hexagonal Ir$_2$Mg$_4$GeSi(11-20) surface [P-6m2], 6.3 Å thick / r²SCAN+SOC (remark: doubtful: it includes the strain energy of another functional's geometry) / specific surface energy: 1.4 J m-2
MgSO4 [I41/amd], (110) surface, 7.0 Å film / HSE06 / specific surface energy: 0.4 J m-2
monoclinic In$_2$AuPd$_8$(001) surface [C2/m], 18.1 Å thick / r²SCAN+SOC (remark: doubtful: it includes the strain energy of another functional's geometry) / specific surface energy: 1.5 J m-2
rhombohedral Cu$_2$NiMg$_4$(0001) surface [R-3m], 7.0 Å thick / r2SCAN / specific surface energy: 0.9 J m-2